Simulation summary

| Crystal | Symmetry | Case | Functional | Remark | DD-RSH-CAM depth of the defect's deepest level from the nearer band edge [eV] | DD-RSH-CAM donor level of H_i below the conduction band minimum [eV] |
|---|---|---|---|---|---|---|
| LiAs3O8 | C2/m | H_i | a hydrogen-like model (on r2SCAN+rVV10's band mass) | a hydrogen-like estimate | 0.02 | 0.02 |